DFT results

We ran rev-vdW-DF2 on C diffusion in bulk Ir (remark: the same calculation in r2SCAN missed its lab check) and found that its migration barrier of the interstitial C is 1.57 eV.
We ran transition-state theory on r2SCAN+rVV10 on the reaction Bi (adatom) + Si (top layer) → Bi (top layer) + Si (adatom) (an adatom's exchange into the top layer) on bare Si(001)-(2×1) surface, biaxial strain −1.5% (2.29 nm² slab cell) (remark: not checked against measurements; a structure isn't fully relaxed; its electronic state is in doubt; may be too high, as neighbouring dimers tilt alike at a saddle) and found that its log10 of the rate constant of crossing the barrier in s⁻¹ (400 °C) is 2.8, its log10 of the rate constant of crossing the barrier in s⁻¹ (600 °C) is 5.2, its log10 of the rate constant of crossing the barrier in s⁻¹ (800 °C) is 6.7 and its log10 of the rate constant of crossing the barrier in s⁻¹ (1000 °C) is 7.7.
We ran r2SCAN+rVV10 on polar orthorhombic HfO2 (space group Pca2_1) with 12.5% of the cations replaced by Y and 6.25% by Mo (zero external stress, single Hf26Y4Mo2O64 SQS cell, concerted ferroelectric switching via tetragonal geometry) (remark: not checked against measurements; probably an upper bound) and found that its switching barrier is 37.1 meV per formula unit.
When an O atom (bonded to 1 Ga and 2 Zn; 3.83 Å from the defect) at an O vacancy (charge 0; the missing O was bonded to 1 Ga and 2 Zn; nearest metals Ga at 1.4 Å, Zn at 1.5 Å, Zn at 1.8 Å, Ga at 3.3 Å and Ga at 3.4 Å) in Ga-Zn-O in the amorphous phase (Ga:Zn at. ratio 1:1) is calculated with LAK on r2SCAN geometries (remark: such values missed their lab check; a learned potential made the glass), the quadrupole coupling C_Q of ¹⁷O is 3.84 MHz.
When an O atom (bonded to 3 In and 1 Zn at 2.01 to 2.21 Å) in amorphous mixed oxide of indium, gallium and zinc in the atomic proportions 3:1:1 (defect-free, melt-quenched sample 5) is calculated with r²SCAN (remark: such values missed their lab check; a learned potential made the glass), the quadrupole coupling C_Q of ¹⁷O is -1.66 MHz and the field-gradient asymmetry η is 0.50.
We ran HSE on a Rh dopant on an Al site in cubic ordered Ga0.875Al0.125As (space group F-43m) (ordered alloy) and found that its distance from the Rh atom to its nearest neighbour, As (charge -2) is 2.40 Å and its displacement of the Rh atom from the lattice site (charge -2) is 0.13 Å.
We ran HSE06-D3(BJ)//r2SCAN+rVV10 on the ligand transfer F* + Al(C2H5)3 → C2H5* + AlF(C2H5)2, which hands C2H5 to a top Ga atom (originally bonded to 5 F) on GaF3(01-12), fivefold site (lateral cell area of 2.01 nm²) (remark: not checked against measurements) and found that its energy of the most strongly bound state found (relative to the separated reactants) is -3.27 eV and its reaction energy (from the most strongly bound state found to the separated products) is 2.65 eV.
When the band of the Si-O stretch of O bonded to Mg and Si (one mode per cell) at the reacting site after the step Mg-O-H* + Hf(NMe2)4 → Mg-O-Hf(NMe2)3* + HNMe2 (earlier: MgCp2 binds at O-H and loses Cp as CpH, then H2O replaces the grafted group's Cp with OH, releasing CpH) on α-cristobalite SiO2(101) with 4.9 single silanols per nm² (1.6 nm² cell) is calculated with rev-vdW-DF2 (remark: such values missed their lab check in r2SCAN+rVV10; the product may have lower forms), the harmonic wavenumber is 1078 cm-1.
We ran DD-PBE0 on HSE06 geometries on Co on Si's site in zinc-blende SiGe (space group F-43m) (an ordered alloy, charge -2, spin 3/2, about Td symmetry) and found that its net spin on all the Co atoms is 2.10 electrons, its net spin on all the Ge atoms is 0.50 electrons and its net spin on all the Si atoms is 0.40 electrons.
When a Cu dopant on a Hf site in zircon-type HfSiO4 (total spin moment of 3 μB in the 0 charge state and 2 μB in the -1 charge state) is calculated with r²SCAN (remark: the same atoms are lower as another defect; the spin is unsure; from an extrapolated curve; such barriers missed their lab check, and real ones can be far lower), the classical capture barrier from the configuration-coordinate curves (hole capture at charge -1) is 0.02 eV and the Marcus capture barrier (hole capture at charge -1) is 0.03 eV.
We ran r2SCAN+rVV10 on the reaction P-O + HBr → P-Br + H-O of one molecule with one P-O bond in BPSG with an atomic ratio B:P:Si = 3:2:14 (modeled as Si28B6P4O75) (at the TS of one bond taken as typical, 1.56 Å long, attacked P 4-fold coordinated by O, leaving O attached to 1 P and 1 Si at 143° from the bond) (remark: the glass is a bond-switching model) and found that its distance from the attacked P to the leaving O is 1.97 Å, its distance from the attacked P to the molecule's Br is 2.56 Å, its distance from the molecule's Br to the transferred H is 2.04 Å and its distance from the leaving O to the transferred H is 1.01 Å.
When a free-standing h-BN monolayer with one N vacancy and one F atom on its surface (landed from the upper face, relaxed defect lacking up-down symmetry) is calculated with r2SCAN+rVV10, the harmonic wavenumber of the guest with the sheet held still (highest mode) is 706 cm-1, the harmonic wavenumber of the guest with the sheet held still (2nd highest mode) is 277 cm-1 and the harmonic wavenumber of the guest with the sheet held still (3rd highest mode) is 192 cm-1.
When a Cl dopant on an O site paired with a Ca dopant on a Zr site in monoclinic ZrO2 (charge 0, spin 1/2, on the O site with 3 Zr at a mean 2.09 Å, about C1 symmetry, nucleus: Zr with 6 O at 2.06 to 2.19 Å and 1 Cl at 2.48 Å, 4.42 Å from the atom with the most spin) is calculated with HSE (remark: this charge is never the stable one; the isotropic part is numerically unsure by about 3 MHz; the isotropic part lacks core polarization), the isotropic ⁹¹Zr hyperfine coupling a is -1.88 MHz.
When a Zn atom (bonded to 4 O at 1.92 to 2.03 Å) in In-Zn-O in the amorphous phase (In:Zn at. ratio 1:3) (defect-free, melt-quenched sample 7) is calculated with HSE06 on r2SCAN geometries (remark: such values missed their lab check; a learned potential made the glass), the quadrupole coupling C_Q of ⁶⁷Zn is 25.0 MHz.
We ran r2SCAN + transition-state theory with r2SCAN vibrations on Si on Mo's site paired with one Mo vacancy in MoSi2 (space group I4/mmm) (remark: this method missed its lab check on diffusion in compounds; a lower path may exist) and found that its log10 of the defect's own diffusion coefficient in cm²/s at 300 °C (along c) is -56.5.
We ran r2SCAN+rVV10 on a C atom (in C4H10N; bonded to 2 H, N and C; one of 2 alike) of reacted Ta(NtBu)(NEt2)3 (split into C12H29N3Ta (on Si) and C4H10N (on Si)) on bare Si(100), with buckled dimers (p(2×2)) (coverage 0.42 per nm²) (remark: other products may be lower) and found that its shortest bond length C-H is 1.09 Å, its longest bond length C-H is 1.10 Å, its bond length C-N is 1.45 Å, its bond length C-C is 1.52 Å and its height above the adsorbate-free surface's top heavy atom is 2.6 Å.